tetragonal TiAl$_{3}$ in I4/mmm, no. 139, sulfur trapped by the titanium vacancy, S next to 3 Ti and 9 Al, one Al atom moved from its own site to a site of Ti by r2SCAN -> shortest S-Ti interatomic distance 2.38 Å, shortest S-Al interatomic distance 2.87 Å, S–vacancy distance (vacancy on the nearest ideal Al site) 0.21 Å